Computed values

Q: What does DFT (LDA) give for a neutral oxygen vacancy (VO) (site 2 of 2) in orthorhombic NaIO₃ (Pnma) (pure-element reservoirs, 40-atom supercell) (remark: doubtful: it includes the strain energy of another functional's geometry)?
A: The formation enthalpy is 1.16 eV.

Task: estimate the DFT-HSE06 result for a neutral O interstitial in AgBiW2O8 (I-4) (24-atom cell, from the pure elements) (remark: doubtful: it includes the strain energy of another functional's geometry).
Answer: formation enthalpy 3.49 eV

Q: What does DFT-PBEsol give for a neutral magnesium vacancy (VMg) in tetragonal Mg₂Ir₂Ga (P4/mbm) (pure-element reservoirs, 40-atom supercell) (remark: doubtful)?
A: The formation enthalpy is 2.54 eV.

Task: estimate the DFT-HSE06 result for neutral interstitial aluminum (Alᵢ) in monoclinic Ga₃Al₃PAs₅ (Pm) (pure-element reservoirs, 24-atom supercell) (remark: doubtful: it includes the strain energy of another functional's geometry).
Answer: formation enthalpy 3.27 eV

Q: What does DFT-PBEsol give for neutral interstitial thallium (Tlᵢ) in trigonal TlMnAlF₆ (P312) (pure-element reservoirs, 27-atom supercell)?
A: The formation enthalpy is 2.13 eV.

Q: What does DFT-PBEsol give for a neutral indium-on-gold antisite (InAu) (site 2 of 2) in monoclinic Au₄InSb (P2/c) (pure-element reservoirs, 24-atom supercell)?
A: The formation enthalpy is 0.15 eV.

Q: What does DFT-r2SCAN give for a neutral copper vacancy (VCu) in monoclinic Cs₄AuCuAs₂ (C2/m) (pure-element reservoirs, 32-atom supercell)?
A: The formation enthalpy is 0.93 eV.

Task: estimate the r2SCAN+D3(BJ)-ATM result for a neutral Sn-on-Si antisite in SnGe2SiSe8 (P-4) (48-atom cell, from the pure elements).
Answer: formation enthalpy 0.37 eV

Q: What does DFT-r2SCAN give for a neutral platinum vacancy (Vac_Pt) (site 2 of 5) in tetragonal VPt₁₄Ni (P4/mmm) (pure-element reservoirs, 32-atom supercell)?
A: The formation enthalpy is 0.80 eV.

Task: estimate the MS-B86bl result for a neutral hafnium-on-zirconium antisite (HfZr) in trigonal ordered Hf₀.₇₅Zr₀.₂₅P (P3m1) (pure-element reservoirs, 32-atom supercell) (remark: doubtful: it includes the strain energy of another functional's geometry).
Answer: formation enthalpy 0.28 eV

Task: estimate the DFT-PBEsol result for neutral hydrogen at an interstitial site (Hᵢ) in orthorhombic BaHfSe₃ (Cmcm) (pure-element reservoirs, 30-atom supercell).
Answer: formation enthalpy 0.66 eV

Q: What does WC give for a neutral bismuth vacancy (VBi) in rhombohedral double perovskite Ba₂BiTaO₆ (pure-element reservoirs, 40-atom supercell) (remark: doubtful: it includes the strain energy of another functional's geometry)?
A: The formation enthalpy is 4.75 eV.

Q: What does DFT-PBEsol give for a neutral sulfur vacancy (VS) (next to 4 Mo) in Chevrel-phase YMo₆S₈ (pure-element reservoirs, 30-atom supercell)?
A: The formation enthalpy is 3.73 eV.

Q: What does PET-OMat-S (machine-learned potential) give for a neutral platinum vacancy (VPt) in cubic Ti₆PtSn (Pm3̄) (pure-element reservoirs, 32-atom supercell)?
A: The formation enthalpy is 5.03 eV.

Task: estimate the BEEF-vdW result for a neutral aluminum-on-antimony antisite (AlSb) (site 1 of 3) in tetragonal ordered In₀.₄Al₀.₆Sb (I4̄m2) (pure-element reservoirs, 30-atom supercell) (remark: doubtful: it includes the strain energy of another functional's geometry).
Answer: formation enthalpy 2.26 eV

Q: What does PET-OMat-S (machine-learned potential) give for a neutral indium antisite on the erbium site in ErPd₂In (Fm3̄m, #225) (32-atom cell, from the pure elements)?
A: The formation enthalpy is 1.22 eV.

Task: estimate the optB86b-vdW result for a neutral oxygen vacancy (VO) (4-fold site) in tetragonal Ba₂BiNbO₆ (I4/m) (pure-element reservoirs, 40-atom supercell) (remark: doubtful: it includes the strain energy of another functional's geometry).
Answer: formation enthalpy 4.41 eV

Task: estimate the DFT (LDA) result for a neutral Zr vacancy (site 1 of 2) in Zr3TiN4 (Cmmm) (32-atom cell, from the pure elements) (remark: doubtful: it includes the strain energy of another functional's geometry).
Answer: formation enthalpy 3.48 eV

Q: What does MACE-MPA-0 (machine-learned potential) give for a neutral silicon vacancy (VSi) in cubic Mn₃Si (Fm3̄m) (Mn-rich case, periodic cell with 32 atoms)?
A: The formation enthalpy is 1.77 eV.

Q: What does r2SCAN+SOC give for a neutral titanium vacancy (VTi) in tetragonal TiTaGe (I4/mmm) (pure-element reservoirs, 30-atom supercell) (remark: doubtful: it includes the strain energy of another functional's geometry)?
A: The formation enthalpy is 3.53 eV.

Task: estimate the SCAN result for a neutral iron vacancy (VFe) in monoclinic FeSeS (P2₁/c) (pure-element reservoirs, 24-atom supercell) (remark: doubtful: it includes the strain energy of another functional's geometry).
Answer: formation enthalpy 2.75 eV

Q: What does DFT-r2SCAN give for a neutral yttrium vacancy (VY) in tetragonal YBiO₂F₂ (P4̄m2) (pure-element reservoirs, 24-atom supercell)?
A: The formation enthalpy is 10.94 eV.

Q: What does SevenNet-0 (machine-learned potential) give for a neutral chromium vacancy (VCr) (site 3 of 3) in monoclinic CsCr₅Se₈ (C2/m) (pure-element reservoirs, 28-atom supercell)?
A: The formation enthalpy is 1.94 eV.

Q: What does DFT-r2SCAN give for a neutral titanium-on-tungsten antisite (TiW) in rhombohedral HfWTi₃C₅ (R3m) (pure-element reservoirs, 40-atom supercell)?
A: The formation enthalpy is -2.32 eV.

Task: estimate the MS1 result for a neutral platinum vacancy (VPt) in trigonal SnPtSe₄ (P3̄m1) (pure-element reservoirs, 48-atom supercell) (remark: doubtful: it includes the strain energy of another functional's geometry).
Answer: formation enthalpy 3.17 eV

Task: estimate the MACE-MPA-0 (machine-learned potential) result for a neutral aluminum-on-germanium antisite (AlGe) in trigonal EuAl₂Ge₂ (P3̄m1) (pure-element reservoirs, 30-atom supercell).
Answer: formation enthalpy 1.04 eV

Q: What does DFT-r2SCAN give for neutral hydrogen at an interstitial site (Hᵢ) in monoclinic Ga₂Si₂O₇ (C2/m) (pure-element reservoirs, 33-atom supercell)?
A: The formation enthalpy is 2.03 eV.

Task: estimate the DFT-HSE06 result for a neutral titanium-on-phosphorus antisite (TiP) in tetragonal TiPt₅P (P4/mmm) (pure-element reservoirs, 28-atom supercell) (remark: doubtful: it includes the strain energy of another functional's geometry).
Answer: formation enthalpy -0.69 eV

Task: estimate the vdW-DF2 result for a neutral lanthanum vacancy (VLa) in hexagonal La₃ZrSb₅ (P6₃/mcm) (pure-element reservoirs, 36-atom supercell) (remark: doubtful: it includes the strain energy of another functional's geometry).
Answer: formation enthalpy 3.15 eV

Q: What does DFT-HSE06 give for a neutral N vacancy (site 2 of 8) in Sc3InAl4N8 (Pm) (48-atom cell, from the pure elements)?
A: The formation enthalpy is 4.47 eV.

Task: estimate the vdW-DF-cx result for a neutral zirconium vacancy (VZr) in tetragonal LaZrGe (I4/mmm) (pure-element reservoirs, 30-atom supercell) (remark: doubtful: it includes the strain energy of another functional's geometry).
Answer: formation enthalpy 1.77 eV

Q: What does MACE-MPA-0 (machine-learned potential) give for a neutral sulfur vacancy (VS) (site 1 of 3) in monoclinic RbTlS₅ (Cm) (pure-element reservoirs, 28-atom supercell)?
A: The formation enthalpy is 0.24 eV.